Calculated properties

With r2SCAN, we obtain for interstitial O in alpha-quartz SiO2 (space group P3221) (net spin 1 μB at charge -1 and 0 μB at charge -2, in a metastable form at charge -1) (remark: such values missed their lab check) a structural relaxation energy of the q = -1 state from the atomic positions of the q = -2 state of 1.73 eV, a Huang–Rhys factor for lattice relaxation after the charge-state change -2 → -1, evaluated in charge state -1 of 60, an effective mode energy in charge state -1, one-dimensional -1/-2 configuration coordinate of 25 meV, a structural relaxation energy of the q = -2 state from the atomic positions of the q = -1 state of 2.11 eV, a Huang–Rhys factor for lattice relaxation after the charge-state change -1 → -2, evaluated in charge state -2 of 68 and an effective mode energy in charge state -2, one-dimensional -1/-2 configuration coordinate of 27 meV.
Calculations on P substituting for N (P_N) in beta-trisilicon tetranitride (3-coordinate N site, mean N–Si bond length 1.74 Å, spin-only moments 1 μB (charge -1) and 0 μB (charge -2), charge -1 in a higher-lying local minimum) with HSE06 (remark: one charge is never the lowest (negative U); such values missed their lab check) yield a structural relaxation energy of the q = -1 state from the atomic positions of the q = -2 state of 0.93 eV, a Huang–Rhys factor for lattice relaxation after the charge-state change -2 → -1, evaluated in charge state -1 of 22, an effective mode energy in charge state -1, one-dimensional -1/-2 configuration coordinate of 36 meV, a structural relaxation energy of the q = -2 state from the atomic positions of the q = -1 state of 1.07 eV, a Huang–Rhys factor for lattice relaxation after the charge-state change -1 → -2, evaluated in charge state -2 of 23 and an effective mode energy in charge state -2, one-dimensional -1/-2 configuration coordinate of 41 meV.
With HISS, we obtain for a substitutional Tc impurity at the Hf site in monoclinic HfO2 (overall spin moment 1 μB when the defect charge is -2, 0 μB when it is -3) (remark: one charge is never the lowest (negative U); a lower electronic state was found; such values missed their lab check) a structural relaxation energy of the q = -2 state from the atomic positions of the q = -3 state of 1.72 eV and a structural relaxation energy of the q = -3 state from the atomic positions of the q = -2 state of 1.32 eV.
Calculations on P substituting for O (P_O) in sapphire (aluminum(III) oxide) (total magnetic moment 0 μB for q = +7 and 1 μB for q = +6) with DD-r2SCAN (remark: it has rearranged away from the named sites; one charge is never the lowest (negative U); the same atoms are lower as another defect; an unsure charge correction; such values missed their lab check) yield a structural relaxation energy of the q = +7 state from the atomic positions of the q = +6 state of 1.93 eV, a Huang–Rhys factor for lattice relaxation after the charge-state change +6 → +7, evaluated in charge state +7 of 34, an effective mode energy in charge state +7, one-dimensional +7/+6 configuration coordinate of 50 meV, a structural relaxation energy of the q = +6 state from the atomic positions of the q = +7 state of 1.73 eV, a Huang–Rhys factor for lattice relaxation after the charge-state change +7 → +6, evaluated in charge state +6 of 32 and an effective mode energy in charge state +6, one-dimensional +7/+6 configuration coordinate of 46 meV.